Calculated properties

CaYCuO3 [P21/m] by DFT-r2SCAN → ΔE_f -2.74 eV/atom
SrAuSnF7 [Cmme] by DFT-r2SCAN → ΔE_f -2.73 eV/atom
CaLaHfB3N6 [P-1] by r2SCAN+rVV10 → ΔE_f -1.53 eV/atom
CuPdO2 [P2/m] by r2SCAN+U → ΔE_f -0.74 eV/atom
NiGe2 [Fm-3m], no spin by DFT-r2SCAN → ΔE_f -0.11 eV/atom
KNaTiF6 [P312] by DFT-r2SCAN → ΔE_f -3.48 eV/atom
BaLaTc2O5N [P4/mmm] by DFT-HSE06 → ΔE_f -2.09 eV/atom
LaAlO3 [Cmcm] by DFT-r2SCAN → ΔE_f -3.40 eV/atom [experiment: La2Al2O6 (R-3c): formation enthalpy = -3588 kJ/mol (298 K)]
BiPaO4 [I41/amd] by DFT-HSE06 → ΔE_f -2.69 eV/atom
Co3RhSi2 [P-62m] by DFT-r2SCAN → ΔE_f -0.39 eV/atom
ScAg3GaBi3 [R3m] by r2SCAN+rVV10 → ΔE_f -0.01 eV/atom
Fe2AlVO6 [P1] by r2SCAN+U → ΔE_f -2.29 eV/atom